r2SCAN+rVV10 run on polar orthorhombic (Pca21) ZrO2 with Si on 6.25% of the cation sites, (001) film at -2% biaxial strain, one quasi-random Zr30Si2O64 cell, lowest unconstrained path found for polarization reversal in 32 formula units finished: cell volume per cation at the saddle point = 32.91 Å³, calculated bandgap energy (at the transition state) = 4.24 eV
r2SCAN+rVV10 run on sphalerite-type Al0.67Sc0.33N with Ge occupying 12.5% of the cation sublattice and compensating vacancies occupying 4.17% of it, stress-free, one quasi-random Al24Sc16Ge6N48 cell finished: volume per cation = 23.55 Å³
r2SCAN+rVV10 run on Ti-doped orthorhombic Pbcn Hf0.5Zr0.5O2 with 6.25% of cation sites doped, clamped to the polar phase's (001) plane at -3% biaxial strain, in its own lowest orientation, one quasi-random Hf15Zr15Ti2O64 cell finished: volume per cation = 35.64 Å³, average biaxial film stress σf (compressive negative) = -5.8 GPa
r2SCAN+rVV10 run on Hf0.5Zr0.5O2 (Pca2₁), (001) film at -1% biaxial strain, one quasi-random Hf16Zr16O64 cell, lowest unconstrained path found for polarization reversal in 32 formula units finished: cell volume per cation at the saddle point = 33.10 Å³, calculated bandgap energy (at the transition state) = 4.67 eV